LiAlF<sub>4</sub>, film with its surfaces parallel to the (110) planes, t ≈ 9 Å, outermost F atoms replaced with Cl by HSE06@PBE => VBM depth below vacuum 9.24 eV
diamond-cubic Ge, (001)-oriented surface, film thickness: 11.5 Å, termination: H by HSE06 hybrid DFT => VBM depth below vacuum 5.03 eV
CdTe, film with its surfaces parallel to the (10-10) planes, around 12 Å in thickness by revTPSS => VBM depth below vacuum 5.30 eV
Cd3Zn2S3Se2 [R3m], (11-20) surface, 4.1 Å film by DFT-LDA => VBM depth below vacuum 6.19 eV
β-CsCl, (001)-oriented surface, 10.6 Å thick film by rVV10 => VBM depth below vacuum 5.88 eV [experiment: CsCl (Pm-3m): ionisation energy = 7.71 eV (photoelectric threshold)]
GeSSe, two-dimensional crystal by revPBE (remark: doubtful) => VBM depth below vacuum 5.99 eV
Pb<sub>2</sub>MgSeTe<sub>2</sub> [I4mm], (110)-oriented surface, 12.6 Å thick film by HSE06@PBE => VBM depth below vacuum 4.69 eV
Sc<sub>2</sub>AlN<sub>3</sub>, film with its surfaces parallel to the (10-10) planes, approx. thickness: 8 Å, orientation: {211} (parent cubic basis) by DFT (PBEsol) => VBM depth below vacuum 3.72 eV
diamond (C), (110)-oriented surface, film thickness: 11.4 Å, termination: H by RPBE => VBM depth below vacuum 3.13 eV
Cd<sub>2</sub>SeTe [R3m], (11-20)-oriented surface, 6.7 Å thick film by DFT (PBE) => VBM depth below vacuum 5.39 eV
CuPt-ordered GaAlAs<sub>2</sub>, (11-20)-oriented surface, 8.1 Å thick film by PBE+D3(BJ) => VBM depth below vacuum 5.06 eV
In<sub>2</sub>SeS [P6<sub>3</sub>mc], two-dimensional crystal, layer number N = 1 by HSE06@PBE (remark: doubtful) => VBM depth below vacuum 6.56 eV